Formula, Space group, Case, Theory, Result
NaCa2IO6, P21/c, -, r²SCAN+rVV10, formation energy -2.05 eV/atom
Ag2ZnGeTe4, I-4, (110) surface, r2SCAN, surface energy 0.42 J/m2
Sn5Se6, C2/m, -, r²SCAN+rVV10, density 5.92 g/cm³; energy above competing phases 44 meV/atom; cohesive energy 3.45 eV/atom; states at Fermi level 0.34 per eV per atom
Ca-Mg-Ni compound CaMg2Ni9, R-3m, -, r2SCAN, shear modulus 69 GPa; Young's modulus 176 GPa
Li8Sb2Te, Immm, -, r2SCAN, density 3.35 g/cm³; energy above competing phases 23 meV/atom; cohesive energy 2.66 eV/atom
V-W-Mo compound V7W2Mo2, C2/m, (112) facet, r2SCAN, surface energy 2.85 J/m2
silver titanium fluoride AgTiF6, P-1, -, r2SCAN, density 4.04 g/cm³; energy above competing phases -6 meV/atom; cohesive energy 4.37 eV/atom
zirconium titanium nitride ZrTi2N3, Immm, -, r2SCAN, density 6.08 g/cm³; energy above competing phases 61 meV/atom; cohesive energy 6.79 eV/atom; states at Fermi level 0.40 per eV per atom
silver copper gallium oxide AgCuGa2O4, P-6m2, -, r2SCAN, density 6.78 g/cm³; energy above competing phases 29 meV/atom; cohesive energy 4.41 eV/atom
iron titanium oxide Fe7Ti5O18, P1, transition: Curie, "HSE06 fit to orders, Monte Carlo", Curie temperature by the fit to orders in HSE06 112 K
HfCoSi3, Cmmm, temperature: 300, r2SCAN, share of the heat-carrying phonons' scattering that is by four-phonon collisions at 300 K by the Boltzmann equation in r2SCAN 7.0 %; free path beyond which half of the heat is carried at 300 K by the Boltzmann equation in r2SCAN 76.1 nm
LiSi2P3, Cmc21, -, LAK, density 2.23 g/cm³; energy above competing phases -21 meV/atom
Zn(IO3)2, P21, -, r²SCAN+U+rVV10, volume 14.2 Å³/atom
manganese chromium oxide MnCr2O8, P-3, -, r²SCAN+rVV10, bulk modulus 31 GPa
Ag3MoO3F3, R3, -, r2SCAN, shear modulus 11 GPa; Young's modulus 31 GPa
cubic antiperovskite lithium oxide chloride, -, -, r2SCAN, bulk modulus 57 GPa
bismuth indium telluride Bi2In2Te5, P-3m1, -, HSEsol, formation energy -0.24 eV/atom
Sr8Y4CuW3O24, P-1, -, r²SCAN+U+rVV10, formation energy -3.09 eV/atom
Ba4Ge3O10, Cmce, -, r²SCANh, computed least direct gap 5.20 eV; density 6.406 g/cm³; energy above competing phases 82 meV/atom
K2HgSe2, I4/mmm, -, r2SCAN, volume 38.0 Å³/atom
calcium cadmium oxide CaCd2O3, Imm2, -, r²SCAN+rVV10, bulk modulus 98 GPa
sodium sulfocyanate, Pnma, -, DD-RSH-CAM, computed excess of the least direct gap over the band gap by DD-RSH-CAM 0.00 eV
FePSe, P21/c, -, r2SCAN, net magnetic moment 0.00 μB/atom
Cr6O11, P-1, -, r²SCAN+U, volume 9.6 Å³/atom